Al<sub>5</sub>Fe<sub>2</sub>Ti (space group I4/mmm), cadmium incorporated on the aluminum sublattice (13-fold site), substituted fraction x = 1/20 | HSE (remark: doubtful: the cells may differ in a second way, such as a distortion that only some of them made, so their differences needn't come from the stated change) | density of states within about 0.4 eV of the Fermi level 0.232 states/eV per atom | spin polarisation near the Fermi level 2.08 % | net spin moment of the cell 19.76 μB | largest spin moment on one atom 2.896 μB
PdIn (space group C2/m), neutral In vacancy (next to 5 In and 6 Pd), 30-atom cell | HSEsol | density of states within about 0.4 eV of the Fermi level 0.329 states/eV per atom
CaMg3Al8 (space group P3m1), neutral Al vacancy (site 4 of 4), 36-atom cell | HSE12s | density of states within about 0.4 eV of the Fermi level 0.394 states/eV per atom
Pt<sub>3</sub>Nb<sub>2</sub> (space group C2/m), gold incorporated on the platinum sublattice (next to 8 Nb and 4 Pt), substituted fraction x = 1/21 | N12 | density of states within about 0.4 eV of the Fermi level 0.668 states/eV per atom
In<sub>2</sub>AgAu<sub>7</sub>Sb<sub>2</sub> (space group I4/mmm), lead incorporated on the antimony sublattice, substituted fraction x = 1/4 | r²SCAN | density of states within about 0.4 eV of the Fermi level 0.405 states/eV per atom
Ag<sub>2</sub>Au<sub>2</sub>Sr (space group I4/mmm), palladium incorporated on the silver sublattice, substituted fraction x = 1/10 | BEEF-vdW | density of states within about 0.4 eV of the Fermi level 0.333 states/eV per atom
Sn<sub>2</sub>Au<sub>4</sub>Sb (space group P2<sub>1</sub>/m), gallium incorporated on the gold sublattice (7-fold site), substituted fraction x = 1/16 | r2SCAN+SOC | density of states within about 0.4 eV of the Fermi level 0.423 states/eV per atom
Al<sub>4</sub>Pd<sub>3</sub>PtCa<sub>2</sub> (space group P-4m2), neutral calcium-on-aluminum antisite defect (site 3 of 3), simulation box of 40 atoms | HSE12s | density of states within about 0.4 eV of the Fermi level 0.372 states/eV per atom
L12 NbRu3 (space group Pm-3m), Al substituting for Ru, 1 in 24 | r²SCAN | density of states within about 0.4 eV of the Fermi level 1.002 states/eV per atom
MgCo (space group Fd-3m), neutral Mg vacancy, 24-atom cell | HSE (remark: doubtful: the cells may differ in a second way, such as a distortion that only some of them made, so their differences needn't come from the stated change) | density of states within about 0.4 eV of the Fermi level 0.295 states/eV per atom | spin polarisation near the Fermi level -10.23 %
Ti12Al4C7P (space group P-3m1), middle pair | r2SCAN+D3(BJ)-ATM | density of states within about 0.4 eV of the Fermi level 0.342 states/eV per atom
Zr2AlC (space group R-3m), neutral Zr vacancy, 28-atom cell | HSE | density of states within about 0.4 eV of the Fermi level 0.386 states/eV per atom
GaIr<sub>2</sub>Ca<sub>3</sub> (space group R-3c), silicon incorporated on the gallium sublattice, substituted fraction x = 1/4 | r²SCAN | density of states within about 0.4 eV of the Fermi level 0.497 states/eV per atom
TiSi<sub>2</sub> (space group C2/c), tantalum incorporated on the titanium sublattice, substituted fraction x = 1/10 | r2SCAN+SOC | density of states within about 0.4 eV of the Fermi level 0.284 states/eV per atom
ZnCu<sub>2</sub>RuY<sub>4</sub> (space group R-3m), cobalt incorporated on the copper sublattice, substituted fraction x = 1/8 | HISS | density of states within about 0.4 eV of the Fermi level 0.485 states/eV per atom
RhTa<sub>5</sub> (space group P4/mmm) | GGA-PBEsol | density of states within about 0.4 eV of the Fermi level 0.810 states/eV per atom
Ag<sub>2</sub>Au (space group Fddd), zinc incorporated on the silver sublattice (next to 8 Ag and 4 Au), substituted fraction x = 1/16 | HSE | density of states within about 0.4 eV of the Fermi level 0.242 states/eV per atom
Ga<sub>3</sub>InNi<sub>4</sub>La<sub>2</sub> (space group P-4m2), neutral lanthanum-on-gallium antisite defect (4-fold site), simulation box of 30 atoms | r²SCAN | density of states within about 0.4 eV of the Fermi level 0.712 states/eV per atom
Zr<sub>2</sub>Ge (space group P31m), neutral germanium vacancy (site 1 of 2), simulation box of 27 atoms | r²SCAN | density of states within about 0.4 eV of the Fermi level 0.799 states/eV per atom
ZnMg<sub>3</sub>Ca<sub>2</sub> (space group P6<sub>3</sub>/mmc) | GGA-PBEsol | density of states within about 0.4 eV of the Fermi level 0.601 states/eV per atom | shear modulus (Hill average) 22.47 GPa | Young's modulus (Hill average) 55.39 GPa | elastic constant C11 62.45 GPa | elastic constant C12 18.57 GPa | elastic constant C13 19.97 GPa
Pt<sub>4</sub>TiSe<sub>8</sub>Te<sub>2</sub> (space group P3m1) | r2SCAN-L | density of states within about 0.4 eV of the Fermi level 0.325 states/eV per atom | spin polarisation near the Fermi level 9.38 % | largest spin moment on one atom 0.122 μB
Ag3Cu4 (space group P1), neutral Ag-on-Cu antisite (next to 6 Ag and 5 Cu), 35-atom cell | HSE03 | density of states within about 0.4 eV of the Fermi level 0.235 states/eV per atom
Ta<sub>2</sub>Ti<sub>8</sub>C<sub>5</sub> (space group P-1) | SOGGA | density of states within about 0.4 eV of the Fermi level 0.628 states/eV per atom
HfNbCr4 (space group F-43m), Mn substituting for Cr, 1 in 16 | vdW-DF2 | density of states within about 0.4 eV of the Fermi level 0.979 states/eV per atom